## the sublimation 1/2 In2(C12H27O4Si)2(Me)4(s) → InC14H33O4Si(g) (C12H27O4Si has SMILES CC(C)(C)O[Si]([O-])(OC(C)(C)C)OC(C)(C)C), molecular crystal, space group Pnn2, 2 formula units per primitive cell, hypothetical packing copied from the Al analogue
r²SCAN-D4//rev-vdW-DF2 results
remark: the same calculation in rev-vdW-DF2 missed its lab check on differences between like compounds; the real compound may be bridged, and far less volatile
magnitude of the static lattice energy (vibrations neglected): 156.4 kJ mol⁻¹
ΔH_sub(298 K) estimated as ΔE_static − 2RT: 151.5 kJ mol⁻¹

## baddeleyite-type HfO2, Ba-Si pair (Ba_Hf–Si_Hf), lowest-energy structure taken separately for each charge
hybrid DFT (HSE06) results
remark: not checked against measurements
ΔEf (q = -2, EF = E_VBM) at a hydrostatic volume change ΔV/V0 = -1.5%: 221 meV
ΔEf (q = -2, EF = E_VBM) at a hydrostatic volume change ΔV/V0 = +1.5%: -198 meV
change in defect formation energy at -2% biaxial strain in the (001) plane for charge state -2, with the Fermi level at the VBM: 448 meV
change in defect formation energy at +2% biaxial strain in the (001) plane for charge state -2, with the Fermi level at the VBM: -417 meV
formation energy change ΔE_form at the VBM for defect charge -2 (uniaxial stress ∥ [100], -1% strain): 152 meV
formation energy change ΔE_form at the VBM for defect charge -2 (uniaxial stress ∥ [100], +1% strain): -162 meV

## 4-atom Ru cluster on α-cristobalite SiO2(101) with 4.9 Cl per 100 Å², unreacted adsorbed state
DFT (PBEsol) results
remark: the same calculation in r2SCAN+rVV10 missed its lab check; may include a change of the surface itself; rests on an intact structure that is metastable against reacting with the surface; the flat form may be barely stable, or a saddle; the flat form isn't level
energy of the heaped or upright form relative to the flat-lying form: -0.20 eV

## anatase TiO2 (I41/amd), Mg-H pair (Mg_Ti–H_i), charge 0, spin 1/2, about Cs symmetry, nucleus: O with 2 Ti at 2.06 Å and 1 Mg at 2.18 Å, with the most spin
hybrid DFT (HSE06) results
remark: this charge is never the stable one
smallest-magnitude principal value of the ¹⁷O hyperfine tensor: 80.7 MHz
intermediate-magnitude principal value of the ¹⁷O hyperfine tensor: 82.6 MHz
principal component of A(¹⁷O) with the largest absolute value: -310 MHz
A_iso^core(¹⁷O): 112 MHz

## the gas-phase ligand exchange Cu(acac)2 + Al(C2H5)3 → Cu(C2H5)(acac) + Al(C2H5)2(acac), acac: acetylacetonate
transition-state theory with Eckart tunneling on PBE0-D3(BJ)//ωB97X-D3(BJ) results
remark: not checked against measurements; a far lower saddle may exist; overstated, as the saddle lies below the reactants
log10(k∞/cm³ molecule⁻¹ s⁻¹) at 100 °C: -15.6
log10(k∞/cm³ molecule⁻¹ s⁻¹) at 200 °C: -15.9
log10(k∞/cm³ molecule⁻¹ s⁻¹) at 300 °C: -16.0
log10(k∞/cm³ molecule⁻¹ s⁻¹) at 400 °C: -16.0

## cadmium telluride CdTe, interstitial P atom
r²SCAN+rVV10 results
QTAIM charge of the P atom with the defect in the +2 charge state: -0.12 e
QTAIM charge of the P atom with the defect in the +1 charge state: -0.31 e
QTAIM charge of the P atom with the defect in the 0 charge state: -0.58 e
QTAIM charge of the P atom with the defect in the -1 charge state: -0.68 e

## OH⁻ cleavage of Si-C in SiF3-C6H5(aq), a cluster model of a low-κ film as made or after plasma, with 3 extra explicit water molecules and 1 M etchant, via an associative route
B3LYP-D4/C-PCM results
remark: this method missed its lab check
free energy rise between the two structures that determine the ωB97M-V barrier (25 °C): 142.7 kJ mol⁻¹

## H-loss step CH3C(O)CHC(CH2)O* → CH2C(O)CHC(CH2)O* + H* on the ScSi(010) slab (Sc/Si-terminated, bulk cell edges c < a < b)
RPBE//rev-vdW-DF2 results
forward activation barrier from the adsorbed reactant: 1.03 eV